We ran rev-vdW-DF2 on adsorbed cyclo-C(O)CH₂CHCHCHCHCHCH on the (111) surface of copper and found that its minimum bond length from adsorbed-species oxygen to surface copper is 2.09 Å, its minimum bond length from adsorbed-species carbon to surface copper is 2.13 Å, its O–C bond distance in the adsorbate is 1.31 Å and its longest C–C bond in the adsorbed species is 1.52 Å.